{"formula": "Pnma Sb2S3(100) on P-4m2 InGaP2(100) [zincblende (110)]", "xc": "r2SCAN+rVV10 with HSE06 band edges", "valence band offset E_v(Sb₂S₃) − E_v(InGaP₂) [eV]": -0.83, "conduction band offset E_c(Sb₂S₃) − E_c(InGaP₂) [eV]": -0.83}